Calculated properties

At the rev-vdW-DF2//r²SCAN+rVV10 level, the reaction [C4H9O3P]H* + Ru(EtCp)(dmpd) → [C4H9O3P]Ru(EtCp)* + Hdmpd (Ru(EtCp)(dmpd) = (2,4-dimethylpentadienyl)(ethylcyclopentadienyl)ruthenium) at a full inhibitor layer of butylphosphonic acid (bound by BuPO3H2 + OH* → PC4H10O3* + H2O; 3.4 per nm²), less one molecule per cell, on a-SiO$_{2}$ with a surface OH coverage of 4.1 per nm² (A = 1.45 nm² per cell) (remark: not checked against measurements; from a constrained structure, not a true saddle; one patch of a glass that a learned potential made; the slab has a lower form) shows an E$_{TS}$ − E(separated reactants) of 0.16 eV and an E$_{TS}$ − E$_{IS}$, with the adsorbed state as initial state (IS) of 1.04 eV.